According to PET-MAD-S 1.6 (machine-learned potential), ordered Sn0.375Ge0.625 (P-4m2) (+0.75% equibiaxial strain in (110)) has a frequency of the lowest Γ-point optical mode (negative values denote imaginary frequencies) of 49.38 cm^-1.
At the r2SCAN+D3(BJ) level, MoHfS3Te (P3m1) (under 4 GPa) shows a ΔV/V0 of -7.377 %.